Computed values

Q: What does r2SCAN+rVV10 give for CuCeKCl₆ (C2/c)?
A: The spin polarisation at Fermi level is 100 %.